r²SCAN run on magnesium indium sulfide (MgIn2S4) (I-42m) finished: E_f = -1.00 eV per atom
r²SCAN run on chalcopyrite CuGaSe2 (I-42d) finished: E_f = -0.57 eV per atom [measured: formation enthalpy -316.6 kJ/mol, or -0.8203 eV/atom]
r²SCAN run on defect stannite zinc gallium selenide finished: E_f = -0.76 eV per atom
r²SCAN run on chalcopyrite magnesium silicon nitride (I-42d) finished: E_f = -1.34 eV per atom
r²SCAN run on silver tetraiodozincate (Ag2ZnI4) (I-42m) finished: E_f = -0.48 eV per atom
r2SCAN+rVV10 run on tetragonal silver thiogallate finished: E_f = -0.62 eV per atom [measured: formation enthalpy -302.8 kJ/mol, or -0.7846 eV/atom (298 K, EMF)]
r²SCAN run on Ag2GeS3 (Cmc21) finished: E_f = -0.30 eV per atom [measured: formation enthalpy -198 kJ/mol (298 K, EMF)]
r²SCAN run on LaRh5Si2 (I4/mmm) finished: E_f = -0.73 eV per atom
r2SCAN+rVV10 run on antifluorite potassium hexachlorostannate(IV) finished: E_f = -1.79 eV per atom [measured: formation enthalpy -1518 kJ/mol, or -1.748 eV/atom (single crystal, 298 K)]
r²SCAN run on ZrMn4Si2 (P42/mnm) finished: E_f = -0.45 eV per atom
r²SCAN run on Ag2S3Si (Cmc21) finished: E_f = -0.46 eV per atom
r²SCAN run on Mg2NbN3 (Cmc21) finished: E_f = -1.20 eV per atom